When the SrHOI (11-20) surface (space group P6_3mc, no. 186) (8.4 Å thick film) is calculated with PBEsol, the electron affinity is 1.99 eV.
When the (101) surface of ThNCl (space group P4/nmm) (10.5 Å film) is calculated with HSE12+SOC, the electron affinity is 1.78 eV.
When an Y-on-Hf substitution in ScHfZr2 (space group P4/mmm, no. 123) (site fraction 1/8) is calculated with PBEsol, the substitution energy is 0.14 eV.
When Nb2Cu (space group P4/nmm) is calculated with vdW-DF-cx, the density of states within about 0.2 eV of the Fermi level is 0.784 states/eV per atom.
We ran PBEsol on a (110) film of CrMnIrSi (about 8 Å thick) (remark: doubtful) and found that its lattice constant a is 4.103 Å, its lattice constant b is 5.803 Å, its mean distance to the nearest neighbour is 2.472 Å and its height between the outermost atoms is 6.488 Å.
When a neutral In-site vacancy (site 1 of 5) in In5GaAl2As8 (space group Pm, no. 6) (32-atom host supercell, chemical potentials taken from the elemental phases) is calculated with PET-OMat-S (machine-learned potential), the formation energy is 3.01 eV.
When VPd2Ag (space group P4/mmm, no. 123) is calculated with MACE-MPA-0 (machine-learned potential), the bulk modulus is 128 GPa.
We ran HSE06 on the ZrOsAs (10-10) surface (space group P-62m, no. 189) (17.0 Å thick film) (remark: doubtful: it includes the strain energy of another functional's geometry) and found that its surface energy is 2.26 J/m2.